{"formula": "4H-silicon carbide", "xc": "PBE", "calculated smallest direct gap [eV]": 3.346, "experiment": "SiC (3C, F-43m): smallest direct gap 6.0 eV (298 K)"}
{"formula": "fluorite titanium dioxide", "sg": "Fm-3m", "xc": "GW (G0W0 from PBE)", "calculated smallest direct gap [eV]": 2.912, "experiment": "TiO2 (anatase, I41/amd): smallest direct gap 3.5 eV"}
{"formula": "MgP₂SnS₆", "case": "isolated sheet", "xc": "PBEsol", "calculated smallest direct gap [eV]": 2.277}
{"formula": "BeLiAs", "sg": "P4/nmm", "case": "+2.25% equibiaxial strain in (110), other strain components zero", "xc": "PBEsol", "calculated smallest direct gap [eV]": 1.253}
{"formula": "rock-salt barium telluride", "sg": "Fm-3m", "case": "-1.2% strain applied along the [001] axis", "xc": "GW (G0W0 from PBE)", "calculated smallest direct gap [eV]": 2.996}
{"formula": "ordered Sn₀.₅Si₄.₅C", "sg": "P3", "case": "(0001) biaxial strain, ε = +1%", "xc": "HSE06@PBE", "calculated smallest direct gap [eV]": 1.766}
{"formula": "ilmenite-type zinc metagermanate", "sg": "R-3", "xc": "TASK", "calculated smallest direct gap [eV]": 4.226}
{"formula": "zinc-blende ZnS", "sg": "F-43m", "case": "+0.5% biaxial strain in the (001) plane", "xc": "HSE06@PBE", "calculated smallest direct gap [eV]": 3.365, "experiment": "unstrained ZnS (sphalerite, F-43m): band gap 3.7 eV (0 K)"}
{"formula": "ordered Sc₀.₂₅Ga₀.₅Al₀.₂₅N", "sg": "P-42m", "case": "at a pressure of 12 GPa", "xc": "PBEsol", "calculated smallest direct gap [eV]": 3.304}
{"formula": "In₂Ca₃As₄", "sg": "Pnnm", "case": "(010) biaxial strain, ε = -1.5%", "xc": "PBE", "calculated smallest direct gap [eV]": 0.277}
{"formula": "AlSb (aluminum antimonide)", "xc": "HSE06", "calculated smallest direct gap [eV]": 2.355, "experiment": "smallest direct gap 2.3 eV (zincblende, 0 K, at zone centre)"}
{"formula": "VLaBa₂O₆", "sg": "C2/m", "xc": "HSE06", "calculated smallest direct gap [eV]": 2.991}
{"formula": "YScGaN3", "sg": "Imm2", "xc": "r2SCAN", "calculated smallest direct gap [eV]": 2.033}
{"formula": "ordered In₀.₂₅Ga₀.₇₅Te", "sg": "P3m1", "case": "-2% strain applied along the [1-100] axis", "xc": "PBE+D4", "remark": "doubtful: the gap is so narrow that the bands may be crossed or inverted", "calculated smallest direct gap [eV]": 0.401}
{"formula": "TiHfLaKO₆", "sg": "F-43m", "case": "at a pressure of 2 GPa", "xc": "revPBE", "calculated smallest direct gap [eV]": 2.484}
{"formula": "Zr₂LaNaO₆", "sg": "Pmma", "case": "(010) biaxial strain, ε = +1.2%", "xc": "r2SCAN", "calculated smallest direct gap [eV]": 4.144}